When the reaction cyclo[C(CH(CH)(CH2))CCHC(CH3)(O)CCH]* → CH3C(O)CCHC(CCH)CH(CH)CH2* on Ru(10-15) is calculated with r2SCAN+rVV10//rev-vdW-DF2 (remark: not checked against measurements), the reaction energy (each species adsorbed separately) is -0.38 eV.
We ran RPBE//rev-vdW-DF2 on the bond scission of adsorbed MoO2I that gives MoOI* and O* on molybdenum (110) (remark: this method puts whole depositions too far uphill; a bond is so stretched that an adsorbate may be little more than its pieces) and found that its reaction energy (each species adsorbed separately) is -0.50 eV.